DFT results

| compound | space group | case | functional | remark | result |
|---|---|---|---|---|---|
| C3NZr4 | Pm-3m, No. 221 | neutral carbon-on-nitrogen antisite defect, 32-atom supercell | r2SCAN | - | D(E) averaged from about 0.4 eV below to about 0.4 eV above E_F 0.184 states/eV per atom |
| Ge2PdPt3Si2 | Pm, No. 6 | - | WC | - | D(E) averaged from about 0.4 eV below to about 0.4 eV above E_F 0.268 states/eV per atom |
| vanadium(IV) selenide | P-3m1, No. 164 | neutral boron in an interstitial position, +1.5% biaxial strain in the (0001) plane, 24-atom supercell | PBE+D3(BJ) | - | D(E) averaged from about 0.4 eV below to about 0.4 eV above E_F 0.622 states/eV per atom; spin polarization ratio near the Fermi energy 2.23 %; M_tot per cell 1.943 μB; maximum atom-resolved spin moment 0.519 μB |
| BrPTi | Pmmn, No. 59 | - | vdW-DF-cx | doubtful: the average over energy may be far from the value at the Fermi level itself, and can even change the other way | D(E) averaged from about 0.4 eV below to about 0.4 eV above E_F 0.265 states/eV per atom |
| Co2FeNi | P4/mmm, No. 123 | - | PBEsol | - | D(E) averaged from about 0.4 eV below to about 0.4 eV above E_F 0.982 states/eV per atom; spin polarization ratio near the Fermi energy -42.24 %; maximum atom-resolved spin moment 2.585 μB |
| NbScSi2 | Pmc21, No. 26 | - | PBE | - | D(E) averaged from about 0.4 eV below to about 0.4 eV above E_F 0.338 states/eV per atom |
| PtSi2Ti | Pm, No. 6 | neutral silicon-on-platinum antisite defect (next to 6 Si and 4 Ti), 32-atom supercell | PBEsol | - | D(E) averaged from about 0.4 eV below to about 0.4 eV above E_F 0.604 states/eV per atom |
| trimolybdenum silicide | Fm-3m, No. 225 | - | r2SCAN | - | D(E) averaged from about 0.4 eV below to about 0.4 eV above E_F 0.677 states/eV per atom |
| CuLa2PdSb4 | P-4m2, No. 115 | neutral lanthanum-on-palladium antisite defect, 32-atom supercell | PBEsol | - | D(E) averaged from about 0.4 eV below to about 0.4 eV above E_F 0.410 states/eV per atom |
| WPt2 | Immm | neutral Pt vacancy, 27-atom cell | r²SCAN+SOC | - | D(E) averaged from about 0.4 eV below to about 0.4 eV above E_F 0.520 states/eV per atom |
| MoN6Nb5 | P-6m2, No. 187 | - | PBEsol | - | D(E) averaged from about 0.4 eV below to about 0.4 eV above E_F 0.276 states/eV per atom |
| GePt2Si | Pmn21, No. 31 | gallium incorporated on the germanium sublattice, x_Ga = 25% | WC | - | D(E) averaged from about 0.4 eV below to about 0.4 eV above E_F 0.243 states/eV per atom |
| CHf2O | R-3m, No. 166 | tantalum incorporated on the hafnium sublattice, 1 out of 14 | PBEsol | - | D(E) averaged from about 0.4 eV below to about 0.4 eV above E_F 0.284 states/eV per atom |
| VWSi | P-62m | - | PBE | - | D(E) averaged from about 0.4 eV below to about 0.4 eV above E_F 0.597 states/eV per atom |
| C2GeSn3 | P3m1, No. 156 | - | r2SCAN | - | D(E) averaged from about 0.4 eV below to about 0.4 eV above E_F 0.152 states/eV per atom |
| AgGaOS | Pmm2, No. 25 | chlorine incorporated on the sulfur sublattice, x_Cl = 25% | LDA | - | D(E) averaged from about 0.4 eV below to about 0.4 eV above E_F 0.137 states/eV per atom |
| HfN3Ti2 | P-3m1, No. 164 | - | PBE+rVV10L | - | D(E) averaged from about 0.4 eV below to about 0.4 eV above E_F 0.363 states/eV per atom |
| N2TiZr | R-3m, No. 166 | neutral native nitrogen interstitial, 28-atom supercell | PBEsol | - | D(E) averaged from about 0.4 eV below to about 0.4 eV above E_F 0.348 states/eV per atom |
| Ni3PtSi4 | Pm, No. 6 | neutral platinum-on-nickel antisite defect (site 2 of 3), 32-atom supercell | PBEsol | - | D(E) averaged from about 0.4 eV below to about 0.4 eV above E_F 0.273 states/eV per atom |
| δ-hafnium(III) nitride | - | neutral missing nitrogen atom, 32-atom supercell | PBE+rVV10L | - | D(E) averaged from about 0.4 eV below to about 0.4 eV above E_F 0.330 states/eV per atom |
| CN2Nb3 | R32, No. 155 | neutral missing niobium atom, 24-atom supercell | LDA | doubtful: the average over energy may be far from the value at the Fermi level itself, and can even change the other way | D(E) averaged from about 0.4 eV below to about 0.4 eV above E_F 0.401 states/eV per atom |
| C2HfZr | R-3m, No. 166 | neutral missing hafnium atom, +1% biaxial strain in the (0001) plane (cubic {111}), 32-atom supercell | r2SCAN | - | D(E) averaged from about 0.4 eV below to about 0.4 eV above E_F 0.281 states/eV per atom |
| HfSi8Ti3 | C222, No. 21 | neutral missing titanium atom (site 2 of 2), 36-atom supercell | vdW-DF-cx | - | D(E) averaged from about 0.4 eV below to about 0.4 eV above E_F 0.401 states/eV per atom |
| Hf2SSe2Te3Zr | Cm, No. 8 | - | optB88-vdW | - | D(E) averaged from about 0.4 eV below to about 0.4 eV above E_F 0.200 states/eV per atom |